Formula & Symmetry & Case & Functional & Remark & Result \\
\hline
MnRuY2O6 & Fm-3m & - & LDA & - & density 6.673 g/cm³; mean distance to the nearest neighbour 2.008 Å; lattice constant a 7.535 Å; mean distance from the Y site to its 12 nearest neighbours 2.665 Å \\
AlGa2As3 & Imm2 & under uniaxial strain of -1.6% in the [010] direction & PBEsol & - & energy relative to the unstrained cell 1.996 meV/atom; uniaxial stress, positive in tension -1.765 GPa \\
LiSbO3 & R-3 & - & PBEsol & - & calculated smallest direct gap 3.150 eV \\
AlGaIn2N4 & I-4 & - & PBEsol & without LO-TO splitting & top optical phonon 670 cm⁻¹ \\